We ran RPBE on rescaled rev-vdW-DF2 geometries on the N-terminated (10$\bar{1}$1) surface of epsilon-phase TaN containing one Zr-on-Ta point defect at a depth of 3.3 Å (remark: the same calculation in rev-vdW-DF2 missed its lab check on pure metals) and found that its substitution energy (Zr taken from solid Zr, Ta returned to solid Ta) is -0.55 eV.